rev-vdW-DF2 run on CH3C(CH3)N adsorbed on the Mo(110) surface finished: Bader net charge Q_ads = -0.98 e, adsorption-induced work function change at a coverage of one adsorbate per 1.12 nm² = -0.47 eV, ω_max of the adsorbate (harmonic) = 3017 cm^-1
rev-vdW-DF2 run on NH3 adsorbed on Ru(0001) precovered with 1.3 chd per nm², 1.59 nm² cell, chd: 1,3-cyclohexadiene (remark: the search may have missed a lower arrangement of the layer) finished: Bader net charge Q_ads = 0.11 e, adsorption-induced work function shift Δφ = -0.37 eV, ω_max of the adsorbate (harmonic) = 3423 cm^-1
r2SCAN+rVV10 run on InMe2(OiPr) adsorbed on α-cristobalite SiO2(101) with 4.9 single silanols per nm², adsorbed without dissociation, 0.61/nm² (remark: at best metastable, as a reacted form is lower in r2SCAN+rVV10) finished: sum of the net atomic Bader charges over the adsorbate = 0.09 e, E_vac(after adsorption) − E_vac(before adsorption) = -0.50 eV
rev-vdW-DF2 run on CH2CHCH2 on Ir(211) with 3.7 preadsorbed O atoms per nm², cell cross-section 1.09 nm^2 finished: Bader net charge Q_ads = 0.05 e, adsorption-induced work function shift Δφ = -0.57 eV, ω_max of the adsorbate (harmonic) = 3100 cm^-1